Calculated properties

According to rev-vdW-DF2, Zr at the Sc position in Ca2ScPd3As4 [P-4m2] (substituted fraction x = 1/4) has a DOS within ~0.4 eV of E_F of 0.367 states/eV per atom.
At the hybrid DFT (HSE06) level, Ge at the Si position in NbNiSi [P4/nmm] (substituted fraction x = 1/8) shows a DOS within ~0.4 eV of E_F of 0.557 states/eV per atom.